Simulation summary

Crystal; Symmetry; Theory; Remark; Result; expt.
Ba2AuS; Pmmn, orthorhombic; r2SCAN+rVV10; -; "wavelength (dip in reflectance) 600 nm; reflectance (dip in reflectance) 8 %"; -
TaIr3Ga2; P4/mmm, tetragonal; r²SCAN; -; "permittivity at 633 nm (ε1) 8.0; permittivity at 633 nm (ε2) 22"; -
MgNi2Zn3; P6/mmm; r²SCAN; -; "interband ε2 (3 eV) 13; interband ε2 (5 eV) 5.3"; -
K4U3TiN8; C2; r²SCAN; -; hole mass (at 24° from the normal to the ab plane) 21 m_e; -
RbAc2I7; Cmmm, orthorhombic; r2SCAN+rVV10; -; "electrons per atom (filled shells, Rb 4p) 6.0; band centre from the valence band top (filled shells, Rb 4p) -11.14 eV; electrons per atom (filled shells, Ac 6d) 1.8; electrons per atom (filled shells, Ac 5f) 0.5; band centre from the valence band top (filled shells, Ac 5f) -2.31 eV; electrons per atom (filled shells, I 5p) 5.3"; -
K2SrSnCl6; R3, rhombohedral; HSE06; -; computed band gap 4.65 eV; -
CaAl4O7 (calcium dialuminate); Pmn21, orthorhombic; r²SCAN; elastically unstable; density 2.71 g/cm³; CaAl4O7 (C2/c): density = 2.9 g/cm³
MnHf(SO4)3; R3c, rhombohedral; r2SCAN+U; -; "energy above hull 0.0 meV/atom; density 3.36 g/cm³; formation energy with spin-orbit coupling -2.066 eV/atom"; -
Mg3Ir2Si; Fd-3m, cubic; r²SCAN; -; "plasma frequency 2.89 eV; rms Fermi velocity 4.35 ×10⁵ m/s; resistivity times mean free path 26.4 ×10⁻¹⁶ Ω m²"; -
CaRhBN; P4/nmm, tetragonal; r²SCAN; metallic, and in good metals electrons carry most of the heat; "bulk over shear modulus 2.10; longitudinal sound speed 6.73 km/s; transverse sound speed 3.63 km/s; mean sound speed 4.05 km/s; Debye temperature 513 K; minimum lattice thermal conductivity 1.4 W/(m K)"; -
GdMn3V4O12; R-3, rhombohedral; HSE06; -; "sizes of the largest moments within atomic spheres (Gd) 6.98 μB; sizes of the largest moments within atomic spheres (Mn) 3.57 μB; sizes of the largest moments within atomic spheres (V) 1.48 μB"; -
CuGa2Se3S; P1, triclinic; r²SCAN; -; volume 22.5 Å³ per atom; -
Pt2FeGa; P4/mmm, tetragonal; r²SCAN; -; "reflectance (450 nm) 55 %; reflectance (550 nm) 55 %; reflectance (633 nm) 56 %; reflectance (650 nm) 55 %"; -
CaLaMnMoO6; Pc, monoclinic; r2SCAN+U; -; "electrons per atom (filled shells, La 5d) 1.2; band centre from the valence band top (filled shells, La 5d) -4.34 eV; electrons per atom (filled shells, La 4f) 0.2; band centre from the valence band top (filled shells, La 4f) -3.26 eV; electrons per atom (filled shells, Mn 3d) 5.1; band centre from the valence band top (filled shells, Mn 3d) -2.77 eV"; -
CsSb2O4(PO4); C2/m, monoclinic; HSE06; -; "computed least direct gap 4.25 eV; computed band gap with spin-orbit coupling 4.14 eV; computed least direct gap with spin-orbit coupling 4.26 eV"; -
Mg2Pd2Zn15; R-3m, rhombohedral; r²SCAN; -; energy of formation -0.16 eV per atom; -
TlAgPuBr6; P-31c, trigonal; HSE06; -; computed least direct gap 1.06 eV; -
LaScPd2Sn2; P-3m1, trigonal; r²SCAN; -; "mean Bader charge (La) 1.56 e; mean Bader charge (Sc) 1.59 e; mean Bader charge (Pd) -1.12 e; mean Bader charge (Sn) -0.45 e"; -
Zr8Al; I4/mmm, tetragonal; r²SCAN; -; "nearest neighbours (Zr–Al) 3.09 Å; nearest neighbours (Zr–Zr) 3.12 Å"; -
Sn2AsTe; R-3m, rhombohedral; r2SCAN+rVV10; -; "plasma frequency 6.41 eV; rms Fermi velocity 8.55 ×10⁵ m/s; resistivity times mean free path 11.2 ×10⁻¹⁶ Ω m²; lowest plasma frequency 5.87 eV; highest plasma frequency 6.67 eV; resistivity times mean free path along best axis 10.4 ×10⁻¹⁶ Ω m²"; -
Na3Cr3USe8; R-3m, rhombohedral; r²SCAN; -; "mean Bader basin volume (Na) 9.7 Å³; mean Bader basin volume (Cr) 11.1 Å³; mean Bader basin volume (U) 19.8 Å³; mean Bader basin volume (Se) 32.7 Å³"; -
fluorite protactinium dioxide; -; r²SCAN; -; "mean Bader basin volume (Pa) 16.2 Å³; mean Bader basin volume (O) 12.0 Å³"; -
MgTi4Rh5; P4/mmm, tetragonal; r²SCAN; -; "colour CIELAB (L*) 72; colour CIELAB (a*) 1; colour CIELAB (b*) -4; colour CIELAB (C*) 4"; -
BiCrO3 (bismuth chromite); R3m, rhombohedral; r2SCAN+U; -; "electron mass (in the ab plane) 0.38 m_e; electron mass (along c) 0.44 m_e"; -